Simulation summary

Crystal & Symmetry & Case & Functional & Net spin on all the Hf atoms [electrons] & Net spin on all the O atoms [electrons] & Net spin on all the Os atoms [electrons] \\
\hline
monoclinic hafnium oxide & #14 & Os dopant on a Hf site, charge +2, spin 1, about C1 symmetry & PBEsol on HSE06 geometries & 0.04 & 0.78 & 1.18 \\